Calculated properties

Formula & System & Theory & Remark & ¹⁷O quadrupolar coupling constant C_Q [MHz] & EFG asymmetry parameter η \\
\hline
amorphous InGaZnO4 of low density (5.53 g/cm³) & O atom (bonded to 1 In, 1 Ga and 1 Zn; 2.57 Å from the defect) at an O vacancy holding two H (charge 0; as two H on metals; the missing O was bonded to 3 In and 1 Ga; nearest metals Ga at 1.9 Å, In at 2.3 Å, In at 2.4 Å, In at 2.8 Å and In at 3.6 Å) & r2SCAN & such values missed their lab check; a learned potential made the glass; includes a lasting rearrangement of the glass & 4.88 & 0.26 \\